r2SCAN gives Li on In's site in zinc-blende InP (space group F-43m) (charge -2, atom: P with 1 Li at 2.43 Å and 3 In at 2.52 Å, 2.4 Å from the defect) a ground-state Bader charge of P of -0.89 e and a change in P Bader charge relative to the perfect crystal of -0.07 e.

r2SCAN gives a P substitutional on Si (P_Si) in zircon (ZrSiO4) (charge -1, atom: P with 3 O at 1.56 to 1.59 Å and 1 Si at 2.32 Å, part of the defect) a ground-state Bader charge of P of 2.30 e.

PBEsol gives cleavage fracture on a (100) plane decorated with P_Fe substitutional defects in cubic Fe (space group Im-3m) (3.22 P per nm² or 1 per 4 primitive cells of the plane, neutral cell, cut between atomic planes 1.39 Å apart, with P on the relaxed surface after cleaving) a q_Bader(P) of -0.62 e, a shortest P-Fe interatomic distance of 2.307 Å, a height of phosphorus relative to the outermost substrate atom of -0.15 Å and a magnetic moment on the P atom of 0.02 Bohr magnetons.

r2SCAN gives interstitial P diffusion in cubic Pt (space group Fm-3m) (at the highest saddle for diffusion in three dimensions, P next to 7 Pt) (remark: run without spin, though r2SCAN would give the crystal moments) a q_Bader(P) of 1.17 e and a Bader atomic volume of phosphorus of 8.4 Å^3.

r2SCAN gives the complex formed by a Mg substitutional on Ga and a Si substitutional on Ga (Mg_Ga–Si_Ga) in GaP (gallium phosphide) (charge 0) an atoms-in-molecules (AIM) charge of one phosphorus atom 1.4 Å from the defect's center of -1.30 e, a mean Bader charge on 2 P atoms at 3.0 Å from the defect centre of -1.03 e, a mean Bader charge on 2 P atoms at 3.1 Å from the defect centre of -1.04 e, a mean Bader charge on 4 Ga atoms at 3.3 Å from the defect centre of 0.80 e, an atoms-in-molecules (AIM) charge of one phosphorus atom 4.0 Å from the defect's center of -1.04 e and an atoms-in-molecules (AIM) charge of one phosphorus atom 4.2 Å from the defect's center of -1.05 e.

r2SCAN predicts that the bound P–vacancy pair, with the vacancy on the Ti site, in hexagonal Ti2AlC (titanium aluminum carbide) (space group P63/mmc) (P next to 5 Ti and 7 Al, one Al atom moved from its own site to a site of Ti) has a q_Bader(P) of -1.59 e and a Bader atomic volume of phosphorus of 26.2 Å^3.

r2SCAN gives P at an Mo site in a-Mo2C (mean over sites) (remark: a learned potential made the glass) a net atomic charge of P from Bader analysis of -0.93 e, a V_Bader(P) of 15.7 Å^3, a magnetic moment on P of 0 Bohr magnetons and a shortest interatomic distance from P of 2.44 Å.

r2SCAN gives interstitial P (P_i) in cubic Pd (space group Fm-3m) (most stable site, P next to 6 Pd) (remark: run without spin, though r2SCAN would give the crystal moments) a q_Bader(P) of 0.70 e and a Bader atomic volume of phosphorus of 9.1 Å^3.